Computed values

Crystal & Symmetry & System & experiment & Functional & Remark & Result \\
\hline
TiWCP & P-6m2 & +1% uniaxial strain along [0001], other dimensions held & - & PBE & - & average nearest-neighbor distance ⟨d_NN⟩ 2.258 Å; shortest C–neighbor distance in the first coordination shell 2.165 Å; first-shell C bond distance (max.) 2.171 Å \\
orthorhombic YCrO3 & - & under biaxial strain of +2% in the (100) plane & - & revTPSS & not the ground state; doubtful: the k-points may have missed a band edge, or a crossing of bands & conduction-band effective mass 2.05 mₑ \\
MoN & P63mc & under a pressure of 10 GPa, initially wurtzite-type & MoN (hexagonal) at ambient pressure: density = 9.2 g/cm³ (298 K) & PBE & - & theoretical density 7.971 g cm⁻³; average nearest-neighbor distance ⟨d_NN⟩ 1.965 Å; d_min(Mo–any atom) 1.965 Å \\
TaNb2TiC3 & R3m & - & - & PBE & - & volume per atom 12 Å³ per atom \\
MgMn6Sn6 & P6/mmm & ferromagnetic (0001) sheets with alternating magnetization & - & r²SCAN & - & net magnetization 0.0 μB per atom \\
NbNiAl2 & I-4m2 & - & - & PET-OMat-S (machine-learned potential) & - & ΔE_f -0.3 eV/atom \\
TiO2 & P3221 & - & TiO2 (rutile, P42/mnm): transverse speed of sound = 5.14 km/s (polycrystal, Hill average from single-crystal data), Debye temperature = 758 K & PBEsol & - & shear sound speed (polycrystalline) 2.405 km/s; θ_D^el 298.0 K \\
Ga2AlInAs3Sb & Pmm2 & under biaxial strain of -1.5% in the (010) plane & - & GFN1-xTB (tight binding) & - & volume per atom 24 Å³ per atom \\
Fe2CoNi & Pmmm & - & - & LDA & - & net magnetization 1.2 μB per atom \\
W6PtAl & Pm-3 & - & - & LAK & - & density of states within about 0.2 eV of the Fermi energy 0.351 states/eV per atom \\
rock-salt BaSe & Fm-3m & - & - & r²SCAN & - & shear modulus (VRH average) 23.16 GPa; E_VRH 57.85 GPa; elastic modulus C11 88.47 GPa; elastic modulus C12 13.32 GPa; elastic modulus C44 16.58 GPa \\
Ga4PBi2Sb & I-42m & - & - & PBE & - & volume per atom 29 Å³ per atom \\
VSe2 & P-3m1 & using the HfSe2 cell parameters & - & HSE06 & - & calculated bandgap 0.0 eV \\
LiFeRhO4 & Imma & - & - & r²SCAN & - & largest atomic spin magnetic moment 3.970 μ_B \\
tetragonal ZrO2 & - & under biaxial strain of -0.75% in the (110) plane & unstrained ZrO2 (tetragonal, P42/nmc): band gap = 5.8 eV & GW (G0W0@PBE) & - & calculated bandgap 5.5 eV \\
PtPd3Ge4 & Pm & - & - & MS2 & - & calculated bandgap 0.0 eV \\
RuCuAl4 & P4/mmm & -0.75% biaxial strain in the (110) plane & - & PBEsol & - & strain perpendicular to the (110) plane 0.784 % \\
PbGe & P63mc & - & - & rev-vdW-DF2 & - & density of states within about 0.2 eV of the Fermi energy 0.178 states/eV per atom; mean magnitude of the group velocity on the Fermi surface 4.095 10⁵ m/s \\
InGaO3 & R3c & (11-20)-plane biaxial strain: +1.6%, cell clamped out of plane & unstrained InGaO3 (β-Ga2O3 type, C2/m): band gap = 3.3 eV (approximate) & LDA & - & calculated bandgap 1.4 eV \\
Li2MgZnH6 & Fm-3m & - & - & PBEsol & - & conduction-band effective mass 0.30 mₑ \\
ZrP2S6 & Fdd2 & under biaxial strain of -2.4% in the (100) plane & - & PBE & - & harmonic mean of the directional hole effective masses 1.536 mₑ \\
Bi4S3Te3 & R3m & - & - & PBE+D3(BJ) & - & ΔE_f -0.4 eV/atom \\
Ni2Co5Pt3 & P3m1 & - & - & PET-OMat-S (machine-learned potential) & - & elastic modulus C44 30.33 GPa; ν (Hill average) 0.359; longitudinal sound speed in the polycrystalline material 4.751 km/s; shear sound speed (polycrystalline) 2.231 km/s; θ_D^el 320.9 K \\
Co2Ru3Al5 & Cmmm & - & - & PET-OMat-S (machine-learned potential) & - & softest optical mode frequency at q = 0 (negative if unstable) 92.32 1/cm \\
Mg2CdGe3O6 & Cm & - & - & r²SCAN & - & volume per atom 14 Å³ per atom \\
AuGaGeSe4 & I-4 & sheared by +2.25% between the [001] and [100] axes & - & HSE06@PBE & - & calculated bandgap 1.2 eV \\
AgInBi2 & Immm & under biaxial strain of +2% in the (001) plane & - & PET-OMAD-S (machine-learned potential) & - & strain-induced change in total energy 3.231 meV atom⁻¹; direction-averaged in-plane stress σ_ip (positive for tension) 0.943 GPa \\
Y2InGaO6 & P-6m2 & P = 16 GPa & - & PBEsol & - & volume per atom 12 Å³ per atom \\
Ga5AlN6 & P3m1 & - & - & PBE0@PBE & - & calculated bandgap 4.1 eV \\
AlCu & P-6m2 & uniaxially strained by +2% along [1-100] & - & PBEsol & - & softest optical mode frequency at q = 0 (negative if unstable) 182.8 1/cm \\
NbSi6C7 & R3m & under biaxial strain of +2% in the (0001) plane & - & r2SCAN+SOC & - & density of states within about 0.4 eV of the Fermi energy 0.153 states/eV per atom \\
TaPtTe4 & P2/m & - & - & PBE+D3(BJ) & - & lattice parameter a 5.819 Å; unit-cell edge length b 3.843 Å; c-axis length 6.978 Å; theoretical density 9.435 g cm⁻³; average nearest-neighbor distance ⟨d_NN⟩ 2.736 Å; conventional unit-cell parameter β 91.19 deg \\